First-principles data

formula  symmetry  system  theory  remark  density of states within about 0.4 eV of the Fermi energy [states/eV per atom]
Ga6LaCa2  P-31m  neutral Ca-site vacancy, 54 atoms per supercell  DFT (r2SCAN)  doubtful  0.436
Sn2TiS6  P-31m  -  r2SCAN+rVV10  doubtful: the average over energy may be far from the value at the Fermi level itself, and can even change the other way  0.114